{"compound": "SiO₂ (silicon(IV) oxide)", "space_group": "P3₁21, No. 152", "system": "α-quartz type, under purely uniaxial tensile stress along [21̄1̄3]", "method": "RPBE", "remark": "the same calculation in r2SCAN missed its lab check; the indices depend on the axes' setting, which may be turned 180° about c from the usual one; the crystal gives way abruptly", "ideal tensile strength (first peak of the true stress) [GPa]": 42.7}